Calculated properties

With PBEsol+U, we obtain for rhombohedral CTi3 [R-3c] a density of states within about 0.2 eV of the Fermi level of 0.603 states/eV per atom.